We ran ωB97X-D3(BJ) on gaseous P(NH2)3 (name: triaminophosphine) and found that its zero point energy (ZPE) is 2.212 eV.
We ran DFT-r2SCAN on Mn-doped, O-deficient tetragonal ZrO2 (P42/nmc) with Mn on 3.12% of cation sites and compensating vacancies on 1.56% of O sites (fully relaxed Zr31MnO63 supercell, one special quasi-random structure) (remark: not checked against measurements) and found that its min(a_pc, b_pc, c_pc) is 5.095 Å, its b_pc (a_pc ≤ b_pc ≤ c_pc) is 5.095 Å and its pseudocubic long-axis length is 5.213 Å.
When Nb at the Si position (Nb_Si) in β-silicon nitride (M_tot = 0 μ_B at q = +1, M_tot = 1 μ_B at q = 0) is calculated with HISS (remark: such values missed their lab check), the relaxation energy in charge state +1, from the equilibrium geometry of charge state 0 is 0.78 eV, the S_HR in charge state +1, from the geometry of charge state 0 is 11, the effective phonon energy at charge +1, +1/0 configuration coordinate is 59 meV, the relaxation energy in charge state 0, from the equilibrium geometry of charge state +1 is 0.77 eV, the S_HR in charge state 0, from the geometry of charge state +1 is 12 and the effective phonon energy at charge 0, +1/0 configuration coordinate is 57 meV.
We ran DFT-r2SCAN on wz-GaN:Zn,Hf with 8.33% Zn and 8.33% Hf as percentages of all cation sites (fully relaxed Ga40Zn4Hf4N48 supercell, one special quasi-random structure) (remark: not checked against measurements) and found that its piezoelectric coupling coefficient k_t^2 is 3.2 %.
We ran LAK ΔSCF on r2SCAN geometries on an O atom (neighbours Zn at 1.96 Å (which has 4 O), Zn at 2.05 Å (4 O), In at 2.07 Å (5 O), Zn at 2.36 Å (5 O), Zn at 2.44 Å (5 O)) in amorphous In-Zn-O with In:Zn = 1:3 (sample 2, generated by quenching, no defect introduced) (remark: not checked against measurements; a learned potential made the glass) and found that its core-electron binding energy shift ΔCEBE of O 1s from the O mean in the defect-free film is 0.06 eV.
We ran r2SCAN+rVV10//rev-vdW-DF2 on MoZn7 (Fm-3m) (remark: not checked against measurements) and found that its ΔH_f(298 K), harmonic approximation is -0.015 eV per atom.
We ran rev-vdW-DF2 on r2SCAN+rVV10 geometries on one Kr atom in borophosphosilicate glass (Si28B6P4O75, B:P:Si = 3:2:14) (most favorable site in one cell, center to nearest glass atom 2.98 Å before insertion, shortest contact after insertion 3.12 Å for Kr–O) (remark: not checked against measurements; the glass is a bond-switching model) and found that its E_sol (vs. free gas, < 0 if bound) is -0.16 eV.
We ran DFT-HSE06 on the Fe interstitial (Fe_i) in 3C-silicon carbide (at the energy minimum of the migration path) (remark: not checked against measurements) and found that its defect relaxation volume for q = 0 is 9.6 Å³.
When one potassium atom on an unsupported 1H-WS2 monolayer with a pair of sulfur vacancies stacked directly above one another in the two faces (at the top of the penetration barrier) is calculated with r2SCAN+rVV10, the out-of-plane distance from the centre plane of the sheet is 0.00 Å, the Bader charge on the K atom is 0.54 e, the K magnetic moment (Hirshfeld) is 0.03 μ_B, the total spin moment of the cell is 1 μ_B, the closest K–W distance is 2.44 Å and the closest K–S distance is 3.08 Å.
We ran DFT-PBEsol on the (1 1 -2 11) surface of Ru (P63/mmc) (unreconstructed, vicinal to (0001)) (remark: not checked against measurements) and found that its work function Φ is 4.71 eV.
We ran r2SCAN+rVV10 on Si2H6 adsorbed on bare Co(0001) (coverage 1.19 per nm², intact) (remark: this method missed its lab check; partly dissociated, with a bond stretched by over 18%; at best metastable, as a reacted form is lower in r2SCAN+rVV10) and found that its E_ads (negative for stable adsorption) is -3.61 eV.
When SiCl2 on (2×1) Si0.5Ge0.5(100) with the dimer dangling bonds saturated by hydrogen, one H per dimer atom (coverage 0.82 per nm², reacted: its Si on 1 Ge and 1 Si, inserted into a surface bond, and in the surface 1 Ge-Si bond opened) is calculated with HSE06-D3//r2SCAN+rVV10 (remark: not checked against measurements; one random arrangement of the alloy; other products may be lower), the energy of reactive adsorption from the gas phase, negative for exothermic adsorption is -2.36 eV.
When the gas-phase dissociative electron attachment e⁻ + Si(OMe)2(OtBu) → Si(OMe)2 + OtBu⁻ is calculated with PBE0-D3(BJ)//ωB97X-D3(BJ) (remark: not checked against measurements), the thermodynamic threshold energy at 0 K is 1.21 eV.
When the reaction Ru(tmm)(CO)3 → Ru(tmm)(CO)2* + CO (Ru(tmm)(CO)3 = tricarbonyl(trimethylenemethane)ruthenium) at a full inhibitor layer of ethanol (bound by EtOH + OH* → C2H5O* + H2O; 4.1 per nm²), less one molecule per cell, on amorphous TiO2 with 4.1 OH per nm² (1.46 nm² cell) is calculated with r2SCAN+rVV10 (remark: not checked against measurements; one patch of a glass that a learned potential made), the reaction energy before product desorption, relative to the separated reactants is 0.76 eV and the ΔE_rxn (separated reactants → separated products) is 1.02 eV.
When Zn at the Zr position (Zn_Zr) in baddeleyite (zirconia) (direction-averaged, q = -2, n_def = 1e20 cm⁻³, carrier-phonon scattering not included) is calculated with r2SCAN + T-matrix and Boltzmann transport (remark: this method missed its lab check on dopants that give free carriers; the defect's scattering is probably a little low; the host's anharmonic force constants fit less well than usual), the decrease in the lattice contribution to the thermal conductivity at 300 K is 21 % and the defect-induced thermal resistivity at 300 K is 24 m K/kW.
We ran r2SCAN-D4/SMD//B3LYP-D4 on the aqueous cleavage of the Ga-O bond of [Ga(OH)3-OSi(OH)3]⁻ (a cluster model of a silicate of Ga) by H2O2 (keeping its O-O bond) (3 extra explicit H2O, [etchant] = 1 M, incoming ligand coordinates to the metal first) (remark: this method missed its lab check; includes the metal's uptake of water; the metal may hold too few waters; forms with a further bridge, which can be much lower, were left out) and found that its complexation free energy at 25 °C (reactant complex minus separated reactants) is -12.4 kJ mol⁻¹, its relative Gibbs energy of TS1 (Ga-O bond forming and H transfer, 25 °C, separated reactants taken as zero) is 40.6 kJ mol⁻¹, its relative Gibbs energy of intermediate 1 (bond intact, new group other than H2O on the metal center, 25 °C, separated reactants = 0) is -6.7 kJ mol⁻¹, its ΔG‡ of TS2 (2 H transfers) measured from the separated reactants at 25 °C is 37.0 kJ mol⁻¹, its Gibbs free energy change at 25 °C from the separated reactants to the second intermediate, with the bond intact and a new non-water ligand on the metal center is 21.6 kJ mol⁻¹ and its Gibbs free energy of TS3 (Ga-O bond cleavage) relative to the separated reactants at 25 °C is 29.1 kJ mol⁻¹.
When Co substituting for Si at the (110) twin boundary in MnP-type NiSi (1.47 solute atoms per nm²) is calculated with LDA + Landauer transport (remark: the same calculation in r2SCAN missed its lab check on pure metals' clean boundaries; the functionals differ widely on the added resistance; what a magnetic solute adds depends strongly on the functional; may not be converged), the spin-resolved specific resistance (spin up) is 2.54 fΩ m² and the spin-down channel area-specific resistance is 3.15 fΩ m².
When Mg at the Al position (Mg_Al) in corundum (alumina) (charge 0, spin 1/2, about C1 symmetry, nucleus: Al with 6 O at 1.83 to 2.05 Å, 2.05 Å from the atom with the most spin) is calculated with DFT-HSE06 (remark: the isotropic part lacks core polarization), the aluminum-27 A-tensor principal value closest to zero is -7.36 MHz, the intermediate-magnitude principal value of the ²⁷Al hyperfine tensor is -9.65 MHz and the largest-magnitude principal value of the ²⁷Al hyperfine tensor is -10.0 MHz.
We ran r2SCAN-D4//ωB97X-D3(BJ) on the gas-phase dissociative electron attachment e⁻ + CoCl2(PH3) → CoCl2⁻ + PH3 (remark: not checked against measurements) and found that its thermodynamic threshold energy at 0 K is -1.73 eV.
We ran rev-vdW-DF2 on r2SCAN+rVV10 geometries on the reaction Si-H + H2O → Si-OH + H2 of one molecule with one Si-H bond in hydrogenated amorphous silicon carbide (SiC:H) with 42% H (modelled as Si40C44H60) (lowest found in a search over such bonds) (remark: the same calculation in r2SCAN+rVV10 missed its lab check on reaction energies; the glass is a bond-switching model) and found that its energy of reaction (referenced to the free gas and pristine glass, with the byproduct desorbed to the gas phase, negative when favorable) is -0.97 eV.
When SiO(ads) on IrAl(110) with Al/Ir termination is calculated with detailed balance with unit sticking on rev-vdW-DF2 (remark: this method missed its lab check on binding energies; a pose that displaces a surface atom is lower), the log₁₀ of the desorption rate coefficient in s⁻¹ at 200 °C is -12.9, the log₁₀ of the desorption rate coefficient in s⁻¹ at 300 °C is -7.9 and the log₁₀ of the desorption rate coefficient in s⁻¹ at 400 °C is -4.4.
When a Ga atom (bonded to 4 O; 3.96 Å from the defect) at an O vacancy holding one H (charge +1; as H on metal; the missing O was bonded to 1 In, 1 Ga and 1 Zn; nearest metals Zn at 1.8 Å, In at 2.2 Å, Ga at 2.7 Å, Zn at 3.3 Å and Zn at 3.7 Å) in amorphous InGaZnO_x (In/Ga/Zn molar ratio 1/3/2) is calculated with DFT-r2SCAN (remark: not checked against measurements; a learned potential made the glass; without the cell's charged background, about 0.2 eV higher per unit of positive charge; with the core hole its sign may differ), the Ga 1s binding energy shift in the initial-state approximation, relative to the Ga mean in the pristine film is 0.18 eV and the initial-state ΔBE(Ga 1s) vs. the same atom without the defect is 0.05 eV.
When the vanadium interstitial in HfO2 (hafnium oxide) (Pca2_1) (at the energy minimum of the migration path) is calculated with DFT-PBEsol (remark: depends on the cell's size; not checked against measurements), the relaxation volume for q = +2, E_F at the VBM is 16.2 Å³ and the relaxation volume for q = +2, E_F at the CBM is 19.9 Å³.
We ran DFT-r2SCAN on interstitial hydrogen in amorphous indium gallium oxide (In:Ga = 1:2) (charge -1 (hydroxyl), O–Ga bond lengths 2.06 and 2.08 Å, O–In 2.23 Å, H to next O 1.45 Å) (remark: a learned potential made the glass; this method's wavenumbers just missed their lab check) and found that its O-H stretching frequency in the harmonic approximation is 2374 1/cm, its oxygen–hydrogen bond length is 1.034 Å and its Bader charge on H is 0.62 e.
When the reactant complex of the gas-phase reaction Al(CH3CH(CH3)O)(CH3)2 + Si(O)(OSiH3)3 → Al(CH3C(CH3)O)(CH3)2 + Si(OH)(OSiH3)3 (doublet; second reactant: a molecular model of a non-bridging oxygen, which is an Si-O radical; surface modeled: silica) is calculated with r2SCAN-D4//ωB97X-D3(BJ) (remark: not checked against measurements), the 298 K enthalpy referenced to the isolated reactants is -291.8 kJ mol⁻¹.
When a surface Mo atom (bonded to 10 Mo, and to O of the adsorbate; 0.1 Å above the adsorbate-free surface's top heavy atom; one of 3 alike) beside reacted RuO4 (split into ORu (on Mo) and 3 × O (on Mo)) on bare Mo(110) surface (adsorbed at an areal density of 0.89/nm²) is calculated with r2SCAN+rVV10 (remark: other products may be lower), the shortest Mo–Mo bond length is 2.66 Å, the longest Mo–Mo bond is 3.24 Å and the d(Mo–O_ads) is 2.01 Å.
We ran rev-vdW-DF2 on the reaction CH3C(C)CH* → CH2C(C)CH* + H* on N-terminated ε-TaN(10-11) (remark: not checked against measurements) and found that its ΔE_rxn (species adsorbed separately) is -0.12 eV.
When the reaction Si3H8(g) + H* → Si2H5* + SiH4(g) (exchange with a surface group; the molecule's Si atom gives one of its own H atoms to the leaving group, and takes the surface's) at a surface Si atom on hydrogen-passivated silicon (001) surface with 2×1 periodicity (2.36 nm² supercell) is calculated with r2SCAN+rVV10, the R(Si-Si) in the transition-state geometry, new bond is 3.16 Å, the distance between Si and H at the transition state, the shorter of two bonds the reaction forms is 1.61 Å, the distance between Si and H at the transition state, the longer of two bonds the reaction forms is 2.32 Å, the R(Si-Si) in the transition-state geometry, bond broken is 2.84 Å, the R(Si-H) in the transition-state geometry, shorter of the two bonds broken is 1.51 Å and the R(Si-H) in the transition-state geometry, longer of the two bonds broken is 1.67 Å.
When the reaction Si-H + CH3OH → Si-OCH3 + H2 of one molecule with one Si-H bond in amorphous SiCN:H with a hydrogen content of 39 at.% (simulation cell Si36N22C28H54) (for cleavage of one typical Si–H bond of length 1.49 Å, Si center bound to 1 H, 2 N and 1 C, departing H bound to 1 Si) is calculated with rev-vdW-DF2 on r2SCAN+rVV10 geometries (remark: not checked against measurements; the glass is a bond-switching model), the insertion energy of the intact molecule from the gas phase to a site beside the bond in the empty glass is -0.50 eV.
We ran r2SCAN+rVV10 on an adatom of S on free-standing monolayer MoS2 (2H) under 2% biaxial compression (remark: not checked against measurements) and found that its binding energy of the free neutral atom to the sheet (positive if bound) is 2.01 eV.
When the gas-phase reaction GeCl3(NHiPr) → GeCl3(NH2) + propene is calculated with PBE0-D3(BJ), the size of the imaginary frequency along the reaction coordinate at the transition state is 1606 1/cm, the breaking C-H bond length in the transition state is 1.283 Å, the breaking N-C bond length in the transition state is 2.222 Å and the N···H separation in the TS structure for the nascent bond is 1.473 Å.
When an O atom (bonded to 3 In and 1 Zn; 2.64 Å from the defect) at interstitial H (charge -1; as H on metal; nearest metals In at 2.0 Å, In at 2.0 Å, In at 2.3 Å, Zn at 3.0 Å and Zn at 3.0 Å) in amorphous In-Ga-Zn oxide (In:Ga:Zn = 4:2:3) is calculated with DFT-r2SCAN (remark: such values missed their lab check; a learned potential made the glass; usually not the lowest form at this charge; includes a lasting rearrangement of the glass), the C_Q (e²qQ/h) of ¹⁷O is -3.05 MHz and the asymmetry η_Q of the quadrupole coupling tensor is 0.63.